First-principles data

Crystal  System  Method  Remark  Result
otherwise clean silicon (001)-(2×1) surface  reaction F* + H* → HF(g) (recombinative desorption) at facing atoms of two dimer rows (Ge-F and Ge-H), surface cell area 2.36 nm²  r2SCAN+rVV10  a state with two lone dangling bonds may have a lower, spin-polarized form  ΔZPE of reaction (to separated products) -0.02 eV
amorphous SiO2 with 1.4 free OH per nm²  ligand transfer O* + PF5 → O-PF4* + F*, which hands F to a top Si atom (originally bonded to 4 O), 1.45 nm² cell  r2SCAN+rVV10  one patch of a glass that a learned potential made; other bonds change too; the site is in a strained three-membered ring; the surface is metastable, as it has a lower form  ZPE correction to the reaction energy (separated reactants → product) 0.06 eV
β-ZrF₄(100) + 1 ZrF₄ unit  ligand transfer F* + SiCl4 → Cl* + SiFCl3, which hands Cl to the added Zr atom (originally bonded to 6 F; already with 2 Cl in place of as many F), surface unit cell of 1.54 nm²  r2SCAN+rVV10  the product has a lower form  ΔZPE of reaction (separated reactants → separated products) 0.00 eV